First-principles data

* Ca2Ni6P3 (P-62m): r²SCAN ε2^inter(3 eV) 6.8, ε2^inter(5 eV) 5.8
* orthorhombic C₄H₂ClN₃O₂ (Pna2₁, No. 33): r2SCAN+rVV10 Vzz at the Cl nucleus 34.7 ×10²¹ V/m², EFG asymmetry (Cl) 0.25, Cl quadrupolar coupling constant CQ (absolute value) 68.5 MHz, highest-frequency Cl NQR line 34.6 MHz
* tetragonal URh₅Zn₂ (I4/mmm, No. 139): r²SCAN nearest-neighbour bond length d(Rh–Zn) 2.60 Å, smallest rhodium–rhodium separation d_min 2.77 Å, nearest-neighbour bond length d(U–Rh) 2.77 Å
* rhombohedral RbInAl₂Cl₈ (R3̄, No. 148): r2SCAN+rVV10 shifted to the HSE06 gap long-wavelength limit of the optical refractive index n∞ 1.71, electronic dielectric constant 2.94, index of refraction n for 589 nm light 1.75, long-wavelength birefringence 0.006, birefringence at 589 nm 0.006, constringence 32
* tetragonal Sr₂Rh₄BiAs₃ (P4̄m2, No. 115): r²SCAN magnetization 0.035 T, spin polarization at EF 17 %
* orthorhombic AlH₂Cl₃ (Cmcm, No. 63): r2SCAN+rVV10 electron effective mass 0.86 m_e
* orthorhombic WPt (Pmma, No. 51): r²SCAN ε1 at 633 nm 5.6, imaginary relative permittivity (2nk) at 633 nm 25
* monoclinic Rb₅UO₆ (C2/m, No. 12): r2SCAN shifted to the HSE06 gap RI at 589 nm (along b) 1.82, index of refraction along a at a wavelength of 589 nm 1.83, n(589 nm, E ⊥ ab) 2.30
* FrCeS2 (R-3m): r2SCAN+rVV10 valence band effective density of states Nv at 300 K 2.3e+21 cm⁻³, valence-band separation Ev1 − Ev2 within the VBM spin channel 1.99 eV, energy spacing ΔE between the α- and β-spin valence-band tops 2.04 eV
* tetragonal SrRuP (P4/nmm, No. 129): r2SCAN+rVV10 CIELAB lightness 70, a* 0.00, colour coordinate b* 13, CIELAB chroma C* 13
* orthorhombic SrNiCuAl₅ (Imm2, No. 44): r²SCAN n(Ni 3d) per atom summed over filled states 9.0, occupied Ni 3d band centre relative to EF -2.35 eV, n(Cu 3d) per atom summed over filled states 9.7, occupied Cu 3d band centre relative to EF -4.11 eV, n(Al 3p) per atom summed over filled states 2.4, occupied Al 3p band centre relative to EF -3.37 eV
* triclinic C₂₀H₃₀Cl₂O₂P₂Pt (P1̄, No. 2): r2SCAN+rVV10 ΔEf -0.25 eV atom⁻¹
* LiCl2 (P-1): r2SCAN+rVV10 distance to the convex hull 37 meV/atom, atomisation energy per atom 2.86 eV atom⁻¹, mass density 2.08 g cm⁻³
* tetragonal Ru₂PtGa₄ (I4/mmm, No. 139): r²SCAN width of the energy range where the principal components of Re ε differ in sign 0.00 eV, average interband ε₂ between 800 and 2500 nm 33
* monoclinic Hf₂TiNi₄As₄ (Pm, No. 6): r²SCAN n(Hf 5d) per atom summed over filled states 3.2, occupied Hf 5d band centre relative to EF -3.42 eV, n(Ti 3d) per atom summed over filled states 3.0, occupied Ti 3d band centre relative to EF -2.33 eV, n(Ni 3d) per atom summed over filled states 8.9, occupied Ni 3d band centre relative to EF -2.36 eV
* rhombohedral Fe₃Co₂ (R3̄m, No. 166): r²SCAN volume per atom 11.5 Å³ per atom